{"compound": "Tl2TeF", "space_group": "C2/m", "method": "r2SCAN+rVV10", "calculated direct band gap with SOC [eV]": 1.26}
{"compound": "Hf3TiO8", "space_group": "P-1", "system": "(010) slab, terminated by 2 O, with O beneath, from the bulk band edges", "method": "HSE06", "VBM depth below vacuum [eV]": 8.45}
{"compound": "BiSiSe3", "space_group": "R-3", "system": "interstitial H", "method": "r2SCAN+rVV10 with HSE06 band edges", "zero-phonon line for hole capture in charge state 0 [eV]": 0.96, "dFC (hole capture, initial charge state 0) [eV]": 0.59, "mean phonon energy ħω for hole capture at q = 0 [meV]": 26, "Huang–Rhys factor (lower bound) for hole capture in the 0 charge state": 22.8, "classical barrier height Eb for nonradiative h⁺ capture at q = 0 [eV]": 0.06}
{"compound": "LaSc(PO4)2", "space_group": "P-3m1", "system": "(0001) slab, terminated by a half layer of LaO2, with P beneath", "method": "r2SCAN", "outward displacement of the outermost O atoms relative to the slab centre [angstrom]": -0.05, "outward displacement of the outermost La atoms relative to the slab centre [angstrom]": -0.33}